| crystal | symmetry | functional | result |
|---|---|---|---|
| Ca4ScZn5 | P4/mmm, #123 | r²SCAN | interband contribution to ε2 at 3 eV 7.5; interband contribution to ε2 at 5 eV 4.6 |
| ScZrFeCo | P4mm, #99 | r²SCAN | 400–700 nm absorption cross section per volume of a sphere in water in the small-particle limit 12 μm²/μm³; 700–1350 nm absorption cross section per volume of a sphere in water in the small-particle limit 4.2 μm²/μm³ |
| ZnIn2Se4 | R3m, #160 | r2SCAN+rVV10 | E_form -0.7 eV atom⁻¹ |
| SrAu4Sn12 | Im-3, #204 | r²SCAN | average QTAIM atomic volume of Sr 22.0 Å^3; average QTAIM atomic volume of Au 26.3 Å^3; average QTAIM atomic volume of Sn 26.8 Å^3 |